{"formula": "MgZn₂Se₂Te", "sg": "Imm2", "case": "(100) surface, slab thickness = 4.1 Å", "xc": "HISS", "E_vac − E_CBM [eV]": 2.9}
{"formula": "BaCuAs", "sg": "I4₁md", "case": "(110) surface, slab thickness = 9.4 Å", "xc": "r2SCAN", "surface energy σ [J m-2]": 0.6}
{"formula": "KInTe₂", "sg": "I4̄2d", "xc": "HSE06", "computed VBM–CBM gap [eV]": 2.0}
{"formula": "Mn2CoSb", "sg": "F-43m", "case": "(110) surface, 6.3 Å film", "xc": "vdW-DF-cx", "remark": "doubtful", "net spin moment [μB/atom]": 1.3}
{"formula": "CuGaAl", "sg": "P4/nmm", "case": "(100) surface, slab thickness = 22.4 Å", "xc": "LDA", "electronic density of states near the Fermi level (within about 0.2 eV) [states/eV per atom]": 0.352}
{"formula": "Cs2Rb2OAt2", "sg": "I4/mmm", "case": "(100) surface, 14.2 Å film", "xc": "optB86b-vdW", "ionization potential (IP) [eV]": 2.8}
{"formula": "MnFePdNi", "sg": "P3m1", "case": "(11-20) surface, 5.1 Å film", "xc": "r2SCAN", "remark": "doubtful", "work function φ [eV]": 4.1}
{"formula": "TiAl3-type TaPd₃", "case": "Cd_Ta defect, 1 out of 9", "xc": "PBEsol", "electronic density of states near the Fermi level (within about 0.4 eV) [states/eV per atom]": 0.429}
{"formula": "MgLa2TiO6", "sg": "C2/m", "xc": "r2SCAN", "cell length a [Å]": 9.626, "lattice constant b [Å]": 5.537, "lattice parameter c [Å]": 5.593}
{"formula": "Ni₉Zn₂Sb", "sg": "P4/mmm", "case": "P_Sb defect, 1 out of 4", "xc": "r2SCAN+rVV10", "ΔE_sub [eV]": -0.5}
{"formula": "Ti₅RuFe₄", "sg": "P4/mmm", "case": "Hf_Ti defect (site 1 of 3), 1 out of 20", "xc": "r2SCAN", "electronic density of states near the Fermi level (within about 0.4 eV) [states/eV per atom]": 0.323}
{"formula": "Cs2SCl4Br2", "sg": "I4/mmm", "case": "(100) surface, 11.1 Å film", "xc": "HSE03", "ionization potential (IP) [eV]": 6.7}
{"formula": "Hf₄TiN₅", "sg": "I4/m", "case": "(110) surface, slab thickness = 5.0 Å", "xc": "r2SCAN+D3(BJ)", "work function φ [eV]": 2.8}
{"formula": "In₄Bi", "sg": "C2/m", "case": "(001) surface, slab thickness = 11.0 Å", "xc": "PBEsol", "surface energy σ [J m-2]": 0.5}
{"formula": "Au₃SnSb₂", "sg": "I4/mmm", "case": "(100) surface, slab thickness = 6.0 Å", "xc": "HISS", "work function φ [eV]": 4.7}
{"formula": "Hf₄PtPd", "sg": "P4/mmm", "case": "Ti_Hf defect (next to 9 Hf, 1 Pd and 4 Pt), 12.5% Ti substitution", "xc": "WC", "electronic density of states near the Fermi level (within about 0.4 eV) [states/eV per atom]": 0.644}
{"formula": "Li₂SeI₆", "sg": "R3̄", "xc": "HISS+SOC", "computed VBM–CBM gap [eV]": 2.4}
{"formula": "CrRhNi6", "sg": "P-6m2", "xc": "PBEsol+DMFT", "largest long-lived d-shell local moment in the paramagnetic state [μB]": 2.764, "largest unscreened (instantaneous) d-shell local moment [μB]": 3.256}
{"formula": "Fe₁₄AlSi", "sg": "P4/mmm", "case": "neutral V_Fe defect (site 1 of 5), 32-atom simulation cell, with respect to the elemental phases", "xc": "r2SCAN", "formation energy E_f [eV]": 2.0}
{"formula": "Hf4TiS10", "sg": "P-3m1", "case": "neutral S vacancy (site 3 of 5), 45-atom cell, from the pure elements", "xc": "r2SCAN+D3(BJ)+SOC", "remark": "doubtful: it includes the strain energy of another functional's geometry", "formation energy E_f [eV]": 4.5}
{"formula": "Ca₂MnO₄", "sg": "Pbam", "case": "(010) surface, slab thickness = 13.9 Å", "xc": "r2SCAN+rVV10", "net spin moment [μB/atom]": 0.4}
{"formula": "ScAgCuAl", "sg": "F4̄3m", "xc": "OFR2", "electronic density of states near the Fermi level (within about 0.4 eV) [states/eV per atom]": 0.402}
{"formula": "HfZrNbS₆", "sg": "P312", "xc": "rVV10", "bulk modulus K [GPa]": 42}
{"formula": "Mg₃Ag₂Al₇", "sg": "R3̄m", "case": "neutral V_Mg defect (20-fold site), 48-atom simulation cell, with respect to the elemental phases", "xc": "TPSS", "remark": "doubtful: it includes the strain energy of another functional's geometry", "formation energy E_f [eV]": 1.3}
{"formula": "Hf₄FeSi", "sg": "P4/mcc", "xc": "SevenNet-l3i5 (machine-learned potential)", "elastic stiffness constant C44 [GPa]": 29.42, "Poisson's ratio (Voigt–Reuss–Hill average)": 0.417, "aggregate compressional wave velocity VP [km s⁻¹]": 3.801, "shear sound speed (polycrystalline) [km s⁻¹]": 1.435, "Debye temperature ΘD from the average sound velocity [K]": 183.0}
{"formula": "HgZn₃Se₃Te", "sg": "P3m1", "case": "neutral V_Se defect (site 3 of 3), 32-atom simulation cell, with respect to the elemental phases", "xc": "PBEsol", "formation energy E_f [eV]": 3.8}
{"formula": "Au5Zn2Ga2", "case": "(001) film, about 10 Å thick (on the ordered crystal's own axes), with Pt for the outermost Au", "xc": "r2SCAN", "work function φ [eV]": 4.3}
{"formula": "TaCo₃", "sg": "I4/mmm", "case": "Ir_Co defect (site 3 of 3), 1 out of 24", "xc": "optPBE-vdW", "electronic density of states near the Fermi level (within about 0.4 eV) [states/eV per atom]": 1.224}
{"formula": "MgHf₂S₄", "sg": "C2/m", "case": "(001) surface, slab thickness = 11.0 Å", "xc": "BLYP", "work function φ [eV]": 4.5}
{"formula": "Ba₂Zn", "sg": "I4/mcm", "case": "(101) surface, slab thickness = 5.5 Å", "xc": "r2SCAN", "electronic density of states near the Fermi level (within about 0.2 eV) [states/eV per atom]": 1.616}
{"formula": "Zr₄AuAg", "sg": "P4/mmm", "case": "(101) surface, slab thickness = 12.5 Å", "xc": "r2SCAN+rVV10+SOC", "work function φ [eV]": 3.3}
{"formula": "Ca₃PdCu", "sg": "P2₁/m", "case": "(010) surface, slab thickness = 6.3 Å", "xc": "r2SCAN", "work function φ [eV]": 2.7}